Calculated properties

orthorhombic Li8MgGe (Pmm2) by PBE → net spin moment 0.00 μB per atom
tetragonal YMn4Au3 (P4/nmm) by r2SCAN → net spin moment 0.01 μB per atom